Simulation summary

DD-r2SCANH with spin-orbit coupling run on Ba2BiTaO6 (R-3) finished: excess of the least direct gap over the band gap by DD-r2SCANH = 0.03 eV
rev-vdW-DF2 run on gamma-GeSe (P63mc) finished: density = 5.21 g/cm³, energy above competing phases = 5 meV/atom [measured: GeSe (orthorhombic, Pnma): density = 5.6 g/cm³ (298 K)]
r2SCAN+rVV10, from the optical spectrum run on orthorhombic Y3Si2C2 (No. 65) finished: plasma energy of the free electrons = 3.07 eV
r2SCAN+rVV10 run on orthorhombic BaSnS2 (No. 31) finished: magnetic moment = 0.0 μB/atom
r2SCAN run on tetragonal TaVH4 (No. 141) finished: formation energy = -0.2 eV/atom
r2SCAN+rVV10 run on cubic RbTaCl6 (No. 216) finished: magnetic moment = 0.0 μB/atom
LDA run on Zr4Nb5WAl2 (Amm2) finished: repulsion by spin fluctuations μₛ = 0.41
r2SCAN run on Ca3Co(CN)3 (P63/m) finished: static dielectric constant = 13
r2SCAN+D4 run on monoclinic AuSbTe (No. 7) finished: magnetic moment = 0.0 μB/atom
rev-vdW-DF2 run on monoclinic (NO)(BF4) (No. 5) finished: volume = 15 Å³/atom
r2SCAN run on tetragonal BaSb2Te5 (No. 123) finished: formation energy = -0.4 eV/atom
r2SCAN run on MgIr5Zn2B2 (P4/mbm) finished: magnetic moment = 0.0 μB/atom